Calculations on the Ga vacancy neighboring Te at the P position in zinc-blende GaP (charge +1, spin 3/2, about C3v symmetry, nucleus: P with 4 Ga at 2.36 Å, 3.79 Å from the atom with the most spin, mean of 6 alike) with HSE06 (remark: the ground state is unsure; the isotropic part lacks core polarization) yield a ³¹P Fermi contact hyperfine constant of 10.8 MHz and a ³¹P dipolar HFC A_dip (A∥ = A_iso + 2A_dip) of 6.30 MHz.